Calculated properties

| Crystal | Space group | Functional | Bulk modulus B0 [GPa] |
|---|---|---|---|
| In2Au2Sn | P-3m1, no. 164 | MACE-MPA-0 (machine-learned potential) | 46 |